Calculations on YThOsGa [No. 38] with r²SCAN yield an interband ε2 (3 eV) of 16 and an interband ε2 (5 eV) of 8.7.